PBEsol gives ordered Hf0.5Zr0.5 (P-6m2) a formation energy of 0.00 eV per atom.

SevenNet-0 (machine-learned potential) predicts that ordered CuS0.5Se0.5 (P3m1) has a formation energy of -0.17 eV per atom.

r²SCAN+rVV10 predicts that CaHgGeSb2 (P-6m2) (remark: doubtful: it includes the strain energy of another functional's geometry) has a formation energy of -0.20 eV per atom.

PET-MAD-S 1.6 (machine-learned potential) gives ordered Ge0.5Si2.5N4 (R-3m) a formation energy of -0.94 eV per atom.

PBE gives ZnCoNiO4 (Imma) a formation energy of -1.09 eV per atom.

LDA+SOC gives Hg4ZnSeTe4 (R3m) (remark: doubtful: it includes the strain energy of another functional's geometry) a formation energy of -0.19 eV per atom.

SevenNet-0+D3(BJ) (machine-learned potential) predicts that ordered AlP0.625As0.375 (Pm) has a formation energy of -0.53 eV per atom.

LDA gives ReSTe (P-6m2) (remark: doubtful: it includes the strain energy of another functional's geometry) a formation energy of -0.11 eV per atom.

r2SCAN predicts that MgZn2Te3 (P63mc) has a formation energy of -0.71 eV per atom.

PBE gives ilmenite MgSnO3 a formation energy of -2.06 eV per atom.

LDA gives MgHg2Zn2S5 (Imm2) (remark: doubtful: it includes the strain energy of another functional's geometry) a formation energy of -0.76 eV per atom.

PBEsol+D3(BJ) gives Ga3Al3P4As2 (Pmm2) (remark: doubtful: it includes the strain energy of another functional's geometry) a formation energy of -0.38 eV per atom.

PBEsol predicts that Sr2ZrHfO6 (Amm2) (Amm2 symmetry before relaxation) has a formation energy of -3.40 eV per atom.

PBEsol gives Pb3Ru2O7 (I4/mmm) a formation energy of -1.03 eV per atom.

SevenNet-l3i5 (machine-learned potential) predicts that ReTaAs3 (Cm) has a formation energy of -0.28 eV per atom.

r²SCAN+D3(BJ) gives ordered AlTe0.5Se0.5 (P3m1) a formation energy of -0.59 eV per atom.